Computed values

We ran PET-MAD-S 1.6 (machine-learned potential) on the titanium niobium germanide TiNbGe4 (F222) and found that its lowest ω_opt(Γ) (< 0 if imaginary) is 97.79 cm^-1. When the Ti-Ta-W compound TiTaW2 (Cmm2) is calculated with PET-OMAD-S (machine-learned potential), the lowest ω_opt(Γ) (< 0 if imaginary) is 55.30 cm^-1.